DFT results

MnBAsO (#26), at a pressure of 6 GPa; PBEsol+U; maximum local spin moment: 4.042 μB
cobalt platinum bromide (CoPtBr6) (#12), ferromagnetic (010) planes stacked antiferromagnetically; rVV10; maximum local spin moment: 2.420 μB; energy relative to the ferromagnetically initialized state: -9.32 meV per Co atom